Simulation summary

C15H13F (Cc), C vacancy, site 4a at 0.05 0.09 0.11, in equilibrium with the phases into which the crystal would decompose; r2SCAN+rVV10 with HSE06 band edges; formation energy with Fermi level in mid gap: 0.69 eV